First-principles data

## ordered Sn$_{0.2}$Si$_{0.8}$C [R3m, #160]
PBE results
remark: doubtful: it includes the strain energy of another functional's geometry
heat of formation: 0.08 eV atom⁻¹

## TiZn$_{4}$SiO$_{8}$ [F$\bar{4}$3m, #216]
r2SCAN+rVV10 results
heat of formation: -2.28 eV atom⁻¹

## Ga$_{7}$Al$_{5}$C$_{3}$ [P1, #1]
PBE results
heat of formation: 0.30 eV atom⁻¹

## ordered In$_{0.5}$Ga$_{0.25}$Al$_{0.25}$Sb$_{0.375}$As$_{0.625}$ [Amm2, #38]
PBE+D3(BJ) results
heat of formation: -0.18 eV atom⁻¹

## ordered SrTe$_{0.75}$Se$_{0.25}$ [Pm$\bar{3}$m, #221]
PET-OMAD-S (machine-learned potential) results
heat of formation: -1.80 eV atom⁻¹

## Tl$_{2}$Na$_{8}$ClF$_{7}$Br$_{2}$ [Pm, #6]
PET-MAD-S 1.6 (machine-learned potential) results
heat of formation: -2.37 eV atom⁻¹

## Li2IrReO6 [R-3, #148]
PBE results
heat of formation: -1.50 eV atom⁻¹

## In6Se5S [Cm]
PBE+D3(BJ) results
heat of formation: -0.51 eV atom⁻¹

## Zr$_{3}$S$_{2}$Se$_{2}$Te$_{2}$ [C2, #5]
r2SCAN+D3(BJ) results
heat of formation: -1.49 eV atom⁻¹

## ordered Ta$_{0.5}$Nb$_{0.5}$C [P$\bar{6}$m2, #187]
r2SCAN results
heat of formation: -0.58 eV atom⁻¹

## hexagonal GeO$_{2}$
PBE results
heat of formation: -1.59 eV atom⁻¹
experiment: formation enthalpy = -132.6 kcal/mol (hexagonal)

## ordered NbAs$_{0.5}$P$_{0.5}$ [Imm2, #44]
PBE results
remark: doubtful: it includes the strain energy of another functional's geometry
heat of formation: -0.84 eV atom⁻¹

## NbTi$_{5}$N$_{6}$ [C2/m, #12]
rev-vdW-DF2 results
remark: doubtful: it includes the strain energy of another functional's geometry
heat of formation: -1.85 eV atom⁻¹

## KMgNiO6I [P312]
PBEsol results
heat of formation: -1.27 eV atom⁻¹

## PtGeO3 [Cc]
RPBE results
remark: doubtful: it includes the strain energy of another functional's geometry
heat of formation: -0.56 eV atom⁻¹

## TiSiO4 [Cmmm]
LDA results
heat of formation: -3.24 eV atom⁻¹

## hexagonal CdTe
PBE+D3(BJ) results
remark: doubtful: it includes the strain energy of another functional's geometry
heat of formation: -0.35 eV atom⁻¹
experiment: CdTe (F-43m): formation enthalpy = -103 kJ/mol (298 K)

## MoTiSi$_{2}$ [Pmn2$_{1}$, #31]
LDA results
remark: doubtful: it includes the strain energy of another functional's geometry
heat of formation: -0.57 eV atom⁻¹

## monoclinic Nb6C5 [C2/m]
PET-OMAD-S (machine-learned potential) results
heat of formation: -0.70 eV atom⁻¹

## H4CdZnO4 [P2/m], sheet, 1 layer
rev-vdW-DF2 results
heat of formation: -1.09 eV atom⁻¹

## Ni$_{2}$Pt$_{3}$Co [P4/mmm, #123]
PBEsol results
heat of formation: -0.09 eV atom⁻¹

## ordered ZrSi$_{1.25}$Ge$_{0.75}$ [Cm, #8]
PBE results
remark: doubtful: it includes the strain energy of another functional's geometry
heat of formation: -0.63 eV atom⁻¹

## CuAgI$_{2}$ [P2$_{1}$/m, #11]
rSCAN results
remark: doubtful: it includes the strain energy of another functional's geometry
heat of formation: -0.32 eV atom⁻¹

## HfZr3N4 [Pm-3m]
LDA results
remark: doubtful: it includes the strain energy of another functional's geometry
heat of formation: -2.17 eV atom⁻¹

## ordered In$_{0.5}$GaAl$_{0.5}$AsN [Cm, #8]
PBEsol results
heat of formation: -0.23 eV atom⁻¹

## PbSn$_{3}$S$_{2}$Se$_{2}$, nanosheet
PBEsol results
heat of formation: -0.38 eV atom⁻¹

## AlHf$_{3}$N [Cmcm, #63]
PBEsol results
heat of formation: -1.06 eV atom⁻¹

## Hf$_{3}$CN$_{2}$ [P2/m, #10]
MACE-MPA-0 (machine-learned potential) results
heat of formation: -1.62 eV atom⁻¹

## VTiSi$_{2}$ [Immm, #71]
PBEsol results
heat of formation: -0.50 eV atom⁻¹

## Co3Pt2Ni3 [P4mm]
r2SCAN results
heat of formation: -0.11 eV atom⁻¹

## Al$_{4}$Ni$_{3}$Mn [P4/mmm, #123]
r2SCAN results
remark: doubtful
heat of formation: -0.60 eV atom⁻¹

## HfVO4 [P-421m]
PBEsol results
heat of formation: -2.96 eV atom⁻¹